Within HSE06, HgGa4As4Se (Imm2) is found to have a calculated VBM–CBM gap of 1.0 eV.